SiO<sub>2</sub>(101) surface in the α-cristobalite phase with a silanol number of 4.9 OH/nm² (single silanols), etch step (*CH2)SiF2(CH3) + HF(g) → *CH3 + SiF3(CH3)(g) (HF breaking the last Si-C back bond), cell area 1.63 nm² by HSE06-D3(BJ)//r2SCAN+rVV10 with a CCSD(T) cluster correction (remark: not checked against measurements) => adsorption energy before reaction (negative if bound) -0.59 eV, reaction energy (from the separated reactants to the separated products) -1.14 eV, reaction energy (from the separated reactants to the adsorbed products, before desorption) -1.51 eV, desorption energy of the gaseous product 0.37 eV
H-Si(110) surface with each top Si atom singly terminated, etch step (*Si)(*SiH)SiF2 + HF(g) → (*SiH)SiF3 + *SiH (HF breaking the Si-Si back bond; once the site has reacted with 1 HF), cell area 1.25 nm² by HSE06-D3(BJ)//r2SCAN+rVV10 with a CCSD(T) cluster correction (remark: not checked against measurements) => adsorption energy before reaction (negative if bound) -0.23 eV, reaction energy (from the separated reactants to the product) -2.03 eV